Computed values

According to DFT (PBE), a film, in (110) orientation, of cesium iodide (about 11 Å thick, with Tl for the outermost Cs) has a valence band maximum below the vacuum level of 5.80 eV.